DFT results

r²SCAN predicts that an H atom (neighbours Ga at 1.52 Å (which has 3 O); nearest O at 2.31 and 2.80 Å) at an O vacancy holding two H (charge 0; as two H on metals; the missing O was bonded to 3 Ga; nearest metals Ga at 1.9 Å, Ga at 2.1 Å, Ga at 2.6 Å, Ga at 3.0 Å and Ga at 3.4 Å) in amorphous Ga-Zn oxide (Ga:Zn = 5:1) (remark: such values missed their lab check, which had only other elements; a learned potential made the glass) has a ²H NMR quadrupolar coupling parameter C_Q of 0.087 MHz and an electric-field-gradient (EFG) asymmetry η of 0.07.
r²SCAN predicts that an H atom (of a hydroxyl; nearest O at 0.965 and 2.20 Å; its O has Zn at 2.01 Å (which has 5 O), Zn at 2.09 Å (6 O), Zn at 2.40 Å (6 O)) at interstitial H (charge -1; as a hydroxyl; nearest metals Zn at 2.4 Å, Zn at 2.6 Å, Ga at 2.7 Å, In at 2.7 Å and In at 3.0 Å) in amorphous In-Ga-Zn oxide (In:Ga:Zn = 3:2:1) (remark: such values missed their lab check, which had only other elements; a learned potential made the glass; metals trap two of the electrons, and in HSE06 such forms are almost never as stable as charge +1; includes a lasting rearrangement of the glass) has a ²H NMR quadrupolar coupling parameter C_Q of 0.297 MHz and an electric-field-gradient (EFG) asymmetry η of 0.04.
r²SCAN gives an H atom (neighbours Zn at 1.69 Å (which has 3 O), Ga at 1.79 Å (4 O); nearest O at 2.46 and 2.51 Å) at interstitial H (charge -1; as H on metal; nearest metals Zn at 1.7 Å, Ga at 1.8 Å, Ga at 2.7 Å, Zn at 2.8 Å and Zn at 3.0 Å) in amorphous Ga-Zn oxide (Ga:Zn = 1:2) (remark: such values missed their lab check, which had only other elements; a learned potential made the glass; usually not the lowest form at this charge; includes a lasting rearrangement of the glass) a ²H NMR quadrupolar coupling parameter C_Q of 0.062 MHz and an electric-field-gradient (EFG) asymmetry η of 0.19.
HSE06 on r²SCAN geometries predicts that an H atom (of a hydroxyl; nearest O at 0.984 and 1.82 Å; its O has Ga at 2.07 Å (which has 5 O), Ga at 2.23 Å (6 O), In at 2.26 Å (6 O)) at interstitial H (charge -1; as a hydroxyl; nearest metals Ga at 2.5 Å, In at 2.7 Å, Ga at 2.7 Å, In at 2.9 Å and Ga at 3.1 Å) in amorphous indium gallium zinc oxide with an atomic ratio of In:Ga:Zn = 3:1:1 (remark: such values missed their lab check, which had only other elements; a learned potential made the glass; it may ionize in a larger cell; metals trap two of the electrons, and in HSE06 such forms are almost never as stable as charge +1; includes a lasting rearrangement of the glass) has a ²H NMR quadrupolar coupling parameter C_Q of 0.236 MHz and an electric-field-gradient (EFG) asymmetry η of 0.02.
LAK on r²SCAN geometries gives an H atom (neighbours Ga at 1.57 Å (which has 3 O), In at 2.19 Å (5 O), In at 2.32 Å (5 O); nearest O at 2.40 and 2.58 Å) at an O vacancy holding one H (charge +1; as H on metal; the missing O was bonded to 2 In and 2 Ga; nearest metals In at 1.9 Å, Ga at 2.0 Å, In at 2.1 Å, Ga at 2.9 Å and Ga at 3.6 Å) in non-crystalline In-Ga oxide of metal composition In:Ga = 2:1 (remark: such values missed their lab check, which had only other elements; a learned potential made the glass; includes a lasting rearrangement of the glass) a ²H NMR quadrupolar coupling parameter C_Q of 0.076 MHz and an electric-field-gradient (EFG) asymmetry η of 0.32.
HSE06 on r²SCAN geometries predicts that an H atom (neighbours Ga at 1.54 Å (which has 3 O), Ga at 2.15 Å (5 O); nearest O at 2.35 and 2.38 Å) at interstitial H (charge -1; as H on metal; nearest metals Ga at 1.5 Å, Ga at 2.2 Å, Ga at 2.7 Å, Ga at 2.8 Å and Ga at 2.9 Å) in amorphous Ga2O3 (remark: such values missed their lab check, which had only other elements; a learned potential made the glass; usually not the lowest form at this charge) has a ²H NMR quadrupolar coupling parameter C_Q of 0.085 MHz and an electric-field-gradient (EFG) asymmetry η of 0.12.
LAK on r²SCAN geometries gives an H atom (of a hydroxyl; nearest O at 0.977 and 1.91 Å; its O has Zn at 1.98 Å (which has 4 O), Zn at 2.07 Å (5 O), Zn at 2.40 Å (5 O)) at interstitial H (charge +1; as a hydroxyl; nearest metals Zn at 2.4 Å, Zn at 2.5 Å, Zn at 2.6 Å, Zn at 2.8 Å and Zn at 2.8 Å) in non-crystalline Ga-Zn oxide of metal composition Ga:Zn = 1:5 (remark: such values missed their lab check, which had only other elements; a learned potential made the glass) a ²H NMR quadrupolar coupling parameter C_Q of 0.257 MHz and an electric-field-gradient (EFG) asymmetry η of 0.03.
LAK on r²SCAN geometries gives an H atom (neighbours Ga at 1.63 Å (which has 3 O), Zn at 1.88 Å (4 O); nearest O at 2.70 and 2.73 Å) at an O vacancy holding one H (charge +1; as H on metal; the missing O was bonded to 2 Ga and 1 Zn; nearest metals Ga at 1.8 Å, Zn at 1.9 Å, Ga at 2.8 Å, Ga at 3.2 Å and In at 3.5 Å) in amorphous In-Ga-Zn oxide (In:Ga:Zn = 10:1:1) (remark: such values missed their lab check, which had only other elements; a learned potential made the glass) a ²H NMR quadrupolar coupling parameter C_Q of 0.069 MHz and an electric-field-gradient (EFG) asymmetry η of 0.18.
LAK on r²SCAN geometries gives an H atom (of a hydroxyl; nearest O at 1.003 and 1.73 Å; its O has Ga at 1.88 Å (which has 4 O), Ga at 1.90 Å (4 O)) at interstitial H (charge +1; as a hydroxyl; nearest metals Ga at 2.4 Å, Ga at 2.5 Å, Zn at 2.8 Å, Zn at 2.8 Å and Ga at 3.0 Å) in non-crystalline Ga-Zn oxide of metal composition Ga:Zn = 1:1 (remark: such values missed their lab check, which had only other elements; a learned potential made the glass) a ²H NMR quadrupolar coupling parameter C_Q of 0.187 MHz and an electric-field-gradient (EFG) asymmetry η of 0.14.
r²SCAN gives an H atom (neighbours Ga at 1.62 Å (which has 3 O), In at 2.08 Å (5 O); nearest O at 2.61 and 2.65 Å) at an O vacancy with one H 3.4 Å away (charge -1; as H on metal; the missing O was bonded to 2 In, 1 Ga and 1 Zn; the metals nearest to the vacant site are In at 1.5 Å, In at 1.8 Å, In at 2.6 Å, In at 2.8 Å and Ga at 3.4 Å) in amorphous indium gallium zinc oxide with an atomic ratio of In:Ga:Zn = 2:3:1 (remark: such values missed their lab check, which had only other elements; a learned potential made the glass; metals trap two of the electrons, and in HSE06 such forms are almost never as stable as charge +1) a ²H NMR quadrupolar coupling parameter C_Q of 0.078 MHz and an electric-field-gradient (EFG) asymmetry η of 0.10.
r²SCAN gives an H atom (neighbours Zn at 1.66 Å (which has 3 O), Ga at 1.71 Å (3 O); nearest O at 2.44 and 2.48 Å) at an O vacancy with one H 2.4 Å away (charge -1; as H on metal; the missing O was bonded to 3 In and 1 Ga; the metals nearest to the vacant site are Ga at 1.4 Å, In at 1.9 Å, In at 2.1 Å, In at 2.5 Å and Ga at 3.4 Å) in amorphous-phase InGaZnO4 (remark: such values missed their lab check, which had only other elements; a learned potential made the glass; it may ionize in a larger cell; metals trap two of the electrons, and in HSE06 such forms are almost never as stable as charge +1) a ²H NMR quadrupolar coupling parameter C_Q of 0.088 MHz and an electric-field-gradient (EFG) asymmetry η of 0.05.
r²SCAN predicts that an H atom (neighbours Ga at 1.70 Å (which has 4 O), Zn at 1.84 Å (3 O); nearest O at 2.56 and 2.72 Å) at an O vacancy holding one H (charge +1; as H on metal; the missing O was bonded to 1 In, 1 Ga and 1 Zn; nearest metals Ga at 2.1 Å, Zn at 2.1 Å, In at 2.7 Å, Ga at 2.7 Å and Zn at 3.1 Å) in amorphous indium gallium zinc oxide with an atomic ratio of In:Ga:Zn = 1:4:1 (remark: such values missed their lab check, which had only other elements; a learned potential made the glass) has a ²H NMR quadrupolar coupling parameter C_Q of 0.067 MHz and an electric-field-gradient (EFG) asymmetry η of 0.07.